Calculated properties

compound	functional	remark	Ir-C bond length in the transition state (breaking bond) [angstrom]	dTS(C-O), forming bond [angstrom]	rigid-slab imaginary frequency at the first-order saddle point, given as a positive number [cm⁻¹]	net adsorbate charge at the transition state from Bader analysis [e]	ZPE correction to Ea,fwd [eV]
reaction Ir(Cp)* + O* → Ir* + cyclo[CH(O)CHCHCHCH]* on Ir(111)	rev-vdW-DF2	the saddle is only one stage's, and another may be higher; a much lower path may exist; DFT didn't follow the whole path	2.07	1.85	410	-0.75	-0.07